Calculated properties

PBEsol+U predicts that t-HfO₂ (remark: doubtful) has a hole effective mass (harmonic mean over directions) of 1.245 m_e.
AM05+U predicts that trigonal Cu₂InGaO₄ (P3̄m1, no. 164) (remark: doubtful) has a hole effective mass (harmonic mean over directions) of 2.250 m_e.
GGA-PBEsol predicts that monoclinic InGa₄AlN₆ (Cm, no. 8) has a hole effective mass (harmonic mean over directions) of 0.420 m_e.
GGA-PBEsol gives tetragonal LaBiAl₂O₆ (I4̄2m, no. 121) (-0.5% uniaxial strain along [001]) a hole effective mass (harmonic mean over directions) of 1.244 m_e, an E_strain of 0.245 meV atom⁻¹ and an applied uniaxial stress (σ > 0 for tension) of -1.264 GPa.